When the gas-phase insertion IrH(CO)4 + SiF2 → Ir(SiHF2)(CO)4 is calculated with PW6B95-D3(BJ) on a saddle from the learned potential OrbMol-v2 (remark: not checked against measurements; DFT didn't confirm this saddle), the transition-state electronic energy relative to the separated reactants (singlet path) is 151.5 kJ/mol.
We ran PBEsol ΔSCF on r²SCAN+rVV10 geometries on a C atom (in a molecule with no bond to the surface; bonded to 3 C) of intact adsorbed benzaldehyde on OH/H-terminated Si(100)-(2×1) (one of each per dimer, all OH on the same side of the dimer row) (adsorbed at an areal density of 0.85/nm²) (remark: its lab check passed, but had no case like this; the surface is metastable, as it has a lower form; at best metastable, as a reacted form is lower; less sure, as electrons probably drifted into a level that the hole pulls down) and found that its core-level C 1s binding energy (from the vacuum level of the adsorbate-free surface, calibrated to one measured line) is 290.27 eV.
When an O atom (bonded to 2 In and 2 Zn; 3.55 Å from the defect) at an O vacancy holding two H (charge +2; as one H on metal and a hydroxyl; the missing O was bonded to 3 In; nearest metals In at 2.0 Å, In at 2.1 Å, In at 2.3 Å, Zn at 3.4 Å and In at 3.6 Å) in amorphous In-Zn oxide (In:Zn = 5:1) is calculated with HSE06 on r²SCAN geometries (remark: such values missed their lab check; a learned potential made the glass), the quadrupole coupling C_Q of ¹⁷O is 3.10 MHz.
We ran rev-vdW-DF2 on the band of the Hf-Cl stretch of Cl bonded to Hf (one mode per cell) at the reacting site after the step O-H* + (O)2HfCl2* → (O)3HfCl* + HCl (earlier: HfCl4 binds at O-H and loses Cl as HCl, then the grafted group loses Cl as HCl to another O-H; one surface proton had also moved) on hydroxylated monoclinic HfO₂(001) (bridging OH density 7.6 nm⁻²) (cell area 1.1 nm²) (remark: such values missed their lab check in r2SCAN+rVV10; the product may have lower forms) and found that its harmonic wavenumber is 364 cm-1.
We ran DFT-HSE06 on V_O near the interfaces of SiO₂ on polar-terminated GaN (1.1 Å into the amorphous SiO2 from interface 2, the N face, (000-1), of GaN against SiO2, total charge 0, reaction: Si-Si + H2 → Si-H + H-Si) (remark: one path at one site in one model; not checked against measurements) and found that its forward barrier is 2.53 eV, its reverse barrier is 1.86 eV and its reaction energy (final less initial state) is 0.66 eV.
When the band of the symmetric C-H stretch of CH3 bonded to Ga (one mode per cell) at the reacting site before the step AlMe2* → AlMe* + Me* (earlier: AlMe3 monomer dissociates at its bond to Me) on bare amorphous InGaZnO4 (1.2 nm² cell) is calculated with r²SCAN+rVV10 (remark: not checked against measurements; one small patch, and a learned potential made the glass), the infrared intensity (per cell, field normal to the surface) is 1.3 km/mol.
When Ca/Ta co-doped tetragonal Hf₀.₅Zr₀.₅O₂ (P42/nmc) with 6.25% Ca and 12.5% Ta on the cation sites (zero pressure, one Hf₁₃Zr₁₃Ta₄Ca₂O₆₄ SQS) is calculated with r²SCAN+rVV10 (remark: this method missed its lab check; the tetragonal cell is distorted, and is tetragonal only on average; linear only in small fields), the mean static permittivity (at fixed strain) is 38.2, the lowest principal static permittivity (at fixed strain) is 18.2, the middle principal static permittivity (at fixed strain) is 47.4 and the highest principal static permittivity (at fixed strain) is 49.1.
When the reaction Me-amd* → CH3NC(CH3)NCH2* + H* on Ni/Si-terminated NiSi(010) (axes b < a < c) (Me-amd: N,N'-dimethylacetamidinate) is calculated with optB88-vdW//rev-vdW-DF2 (remark: the same calculation in rev-vdW-DF2 missed its lab check; the barrier may be too low, as DFT didn't follow the whole path), the activation barrier from the adsorbed reactant is 1.22 eV.
We ran DFT-r2SCAN on vacancy-mediated migration of iron in NbN (P-6m2, hexagonal) (on the Nb sublattice, in a pair with one Nb vacancy) and found that its Bader charge of Fe (in the lowest state) is 0.93 e, its magnetic moment of Fe (in the lowest state) is 3.02 μB, its relaxation volume (in the lowest state) is -7.6 Å³, its shortest Fe-N distance (in the lowest state) is 2.22 Å and its shortest Fe-Nb distance (in the lowest state) is 2.80 Å.
We ran DFT-HSE06 on gold at the hafnium position in ordered Hf₀.₅Zr₀.₅O₂ (Pc, monoclinic) (polar orthorhombic phase, Hf and Zr in alternate (001) planes, charge 0, spin 1/2, about C1 symmetry, nucleus: O with 2 Zr at 2.07 to 2.16 Å and 1 Hf at 2.12 Å, 4.45 Å from the atom with the most spin) and found that its net p spin on the atom (in its PAW sphere) is 0.037 electrons.
When the ligand transfer F* + GaCl3 → Cl* + GaFCl2, which hands Cl to a top Si atom (originally bonded to 3 O and 1 F) on α-cristobalite SiO₂(101) with 4.9 F atoms per nm² (1.63 nm² surface cell) is calculated with ωB97M-V//r²SCAN+rVV10 with a CCSD(T) cluster correction (remark: not checked against measurements), the adsorption energy before reaction (negative if bound) is -0.47 eV, the reaction energy (from the separated reactants to the separated products) is 0.92 eV, the reaction energy (from the separated reactants to the adsorbed products, before desorption) is 0.32 eV and the desorption energy of the gaseous product is 0.60 eV.
We ran r²SCAN+rVV10 on a neutral P atom on N's site in bare AlN(0001) with a (2×2) Al adatom reconstruction (1.00 nm² supercell) (remark: its k-points omit Γ, so the gap may be too wide) and found that its highest occupied level of the slab (with P in the second atomic layer, relative to vacuum) is -4.21 eV and its lowest unoccupied level of the slab (with P in the second atomic layer, relative to vacuum) is -3.03 eV.
When the reaction NMe2* → NMe* + CH3* (ligand's decomposition on a metal; following HNMe2 → NMe2* + H) on bare Pt(111) (1.07 nm² cell) is calculated with rev-vdW-DF2//r²SCAN+rVV10 (remark: not checked against measurements; its electronic state is in doubt; the initial surface has a lower form), the reaction energy is -0.31 eV and the reaction energy (to the product, at the best site found) is -0.71 eV.
When an In atom (bonded to 5 O; 2.67 Å from the defect) at interstitial H (charge -1; as a hydroxyl; nearest metals Zn at 2.7 Å, In at 2.7 Å, Zn at 2.8 Å, Zn at 3.1 Å and Zn at 3.1 Å) in non-crystalline In-Zn oxide of metal composition In:Zn = 1:2 is calculated with DFT-r2SCAN (remark: such values missed their lab check, which had only other elements; a learned potential made the glass; it may ionize in a larger cell; metals trap two of the electrons, and in HSE06 such forms are almost never as stable as charge +1; includes a lasting rearrangement of the glass), the quadrupole coupling C_Q of ¹¹⁵In is 355 MHz and the field-gradient asymmetry η is 0.77.
We ran PBEsol ΔSCF on r²SCAN+rVV10 geometries on a Cl atom (bonded to P; one of 3 alike) of intact adsorbed PCl3 on bare α-Al₂O₃ (0001) substrate (adsorbed at an areal density of 0.73/nm²) (remark: its lab check passed, but had no case like this; at best metastable, as a reacted form is lower; less sure, as electrons probably drifted into a level that the hole pulls down) and found that its core-level Cl 2p3/2 binding energy (from the vacuum level of the adsorbate-free surface, calibrated to one measured line) is 206.17 eV.
When H_i in a-In-Mg-O (In:Mg = 5:1) (charge state -1, H forms a hydroxyl on an O with three In neighbours (2.21, 2.27, 2.32 Å), nearest other O 1.59 Å from H) is calculated with DFT-r2SCAN (remark: a learned potential made the glass; this method's wavenumbers just missed their lab check), the harmonic O-H stretch wavenumber is 3277 cm-1, the O-H bond length is 0.984 Å and the Bader charge of H is 0.58 e.